DFT results

Q: What does rev-vdW-DF2 give for RuO(cymene) adsorbed on Ru(10-11) (cymene: p-cymene) (remark: an adsorbate's ring lies on the surface, and has nearly left its metal)?
A: The shortest bond from adsorbate Ru to surface Ru is 2.37 Å, the shortest C–Ru bond length between adsorbate and surface is 2.15 Å, the shortest O–Ru bond length between adsorbate and surface is 2.04 Å, the max. C-C bond length (adsorbate) is 1.54 Å, the Ru–C bond length in the adsorbate is 2.16 Å and the Ru–O bond length in the adsorbate is 1.97 Å.

Task: estimate the rev-vdW-DF2 result for Al/Ru-terminated RuAl(110) with adsorbed Ru(CH$_3$)F$_4$ (remark: some starts fell apart, so it may be short-lived).
Answer: shortest bond from adsorbate Ru to surface Ru 2.38 Å, shortest Ru–Al bond length between adsorbate and surface 3.08 Å, shortest F–Al bond length between adsorbate and surface 1.82 Å, Ru–C bond length in the adsorbate 2.07 Å, d$_{max}$(C-H) within the adsorbate 1.10 Å and d$_{max}$(Ru-F) within the adsorbate 2.15 Å